First-principles data

1. silicon, substitutional C dopant complexed with a monovacancy, in the lowest form on its migration path: PBEsol (remark: a rival form or path lies close; the same calculation in r2SCAN missed its lab check) charge-state -1 relaxation volume, Fermi level pinned to the valence band edge -36.1 Å³, defect relaxation volume in charge state -1 at EF = E_CBM -33.1 Å³
2. gaseous bis(ethylcyclopentadienyl)ruthenium (Ru(EtCp)2), C atom (bonded to 3 C and Ru; one of 2 alike), isolated molecule: PBEsol ΔSCF on r²SCAN+rVV10 geometries (remark: its lab check passed, but lacked some of these elements) C 1s XPS binding energy on the vacuum scale with single-line experimental calibration 290.12 eV, C 1s CLS relative to C coordinated to 4 H in an isolated CH4 molecule -0.72 eV
3. amorphous InGaZnO4, O atom (bonded to 2 In and 1 Ga; 2.60 Å from the defect) at interstitial H (charge -1; as H on metal; nearest metals In at 1.7 Å, Ga at 1.9 Å, Ga at 2.9 Å, In at 3.4 Å and In at 3.5 Å): HSE06 on r²SCAN geometries (remark: such values missed their lab check; a learned potential made the glass; usually not the lowest form at this charge) ¹⁷O C_Q 3.93 MHz
4. zinc blende Si0.5Ge0.5, missing Ge atom complexed with a missing Si atom, an ordered alloy, charge +1, spin 1/2, about Cs symmetry, nucleus: Si with 4 Ge at 2.40 Å, 11.74 Å from the atom with the most spin: PBEsol on HSE06 geometries Voronoi spin population of the atom 0.009 electrons
5. Mg-doped (10-12)[1-210] symmetric tilt grain boundary in hcp Ru, substituting for Ru, 2.92 solute atoms per nm²: PBEsol + Landauer transport (remark: the same calculation in r2SCAN missed its lab check on pure metals' clean boundaries; may not be converged) segregation-induced change in GB specific resistance 0.077 fΩ m², specific resistance 0.621 fΩ m², electron reflection coefficient R (mean) 51.8 %, Landauer conductance per unit area 0.8342 ×10¹⁵ S/m²
6. hexagonal palladium silicide (P-62m): r²SCAN + defect scattering theory (remark: not checked against measurements; this defect holds the excess only below a site fraction of about 3e-04 at 400 °C; the crystal distorts easily, so it may depend on the cell; a host atom left its site as it relaxed; may depend on the cell's size; another form has nearly the same energy) residual resistivity per at.% excess Pd (dilute limit, Pd interstitials as the compensating defect) 146 uOhm cm
7. gas-phase dissociative electron attachment e⁻ + MoCp(NH2)2 → Mo(NH2)2 + Cp⁻: r²SCAN-D4//ωB97X-D3(BJ) (remark: not checked against measurements; a ground state's spin is unsure) Eth (thermochemical, 0 K) 1.56 eV
8. hydroxylated α-Al2O3(0001), with 5.1 terminal OH and 5.1 bridging OH per nm², etch step *Al + *OH + HF(g) → *Al-F + H2O(g) (HF turning OH into H2O), 1.37 nm² cell: ωB97M-V//r²SCAN+rVV10 (remark: not checked against measurements) activation energy from the adsorbed state 0.23 eV, relative energy of the transition state, with the separated reactants as zero -0.56 eV, reverse activation barrier relative to the adsorbed products 0.84 eV, effective barrier including desorption, defined as the largest rise from any state to a later state 0.91 eV
9. rutile TiO2 with 2 Al for Ti and 1 O vacancy in 16 formula units, lowest arrangement found, (110) film at +2% biaxial strain, space group Cm: r²SCAN+rVV10 (remark: not checked against measurements; the rutile cell can't hold a distortion that may lower it; for one orientation of the dopants) effective coordination number of Ti 5.4, Δr_max(Ti) from the ideal site 0.38 angstrom, Δr_max(O) from the ideal site 0.18 angstrom
10. monoclinic hafnium oxide (P2_1/c), As atom occupying a Hf lattice site, charge 0, spin 1/2, about C1 symmetry, nucleus: Hf with 7 O at 2.03 to 2.24 Å, 3.69 Å from the atom with the most spin: PBEsol on HSE06 geometries (remark: this charge is never the stable one) Voronoi spin population of the atom 0.008 electrons
11. the aqueous cleavage of the Si-H bond of Si(OSiH3)(SiH3)(OH)-H (a cluster model of silicon with oxygen) by HF, 3 further explicit waters, etchant at 1 mol/L, associative path: LC-ωPBE-D3(BJ)/SMD//B3LYP-D4 (remark: this method missed its lab check; the change with temperature is unreliable) log10 of the pseudo-first-order Eyring rate constant per bond in s⁻¹ at 80 °C and 1 mol/L etchant 0.5
12. hydroxylated WZ ZnO(10-10) (per nm²: 3.0 terminal OH, 3.0 μ-OH, 3.0 H2O), band of the bend of OH bonded to three Zn (mixed with the wag of OH2 bonded to Zn; the lower in wavenumber of 2 such; 4 modes per cell), 1.3 nm² cell: r²SCAN+rVV10 (remark: such values missed their lab check in r2SCAN+rVV10) intensity-weighted ⟨ν̃_harm⟩ 1012 cm-1, harmonic vibrational frequency upon H-to-D isotopic substitution 741 cm-1